First-principles data

According to rev-vdW-DF2//r²SCAN+rVV10, a neutral Si atom on Ga's site in clean GaAs(001)-c(4×4)β, strained by −3.0% in its plane (A = 1.20 nm² per surface cell) (remark: r2SCAN+rVV10 missed its lab check) has a ΔE(9→3) for segregation between atomic layers (negative if favourable) of -0.67 eV, a segregation energy from the ninth to the fifth atomic layer (negative if favourable) of -0.29 eV and a ΔE_seg, 9th → 7th atomic layer (< 0 if favourable) of -0.12 eV.